First-principles data

Within r2SCAN meta-GGA, a vacancy on the nitrogen sublattice paired with a silicon antisite on the nitrogen site in beta-Si3N4 (charge -2, on the N site with 3 Si at 1.73 to 1.74 Å, atom: N with 3 Si at 1.66 to 1.82 Å, 2.8 Å from the defect) is found to have a ground-state q_Bader(N) of -2.31 e and a Δq_Bader(N) relative to the pristine bulk of 0.00 e.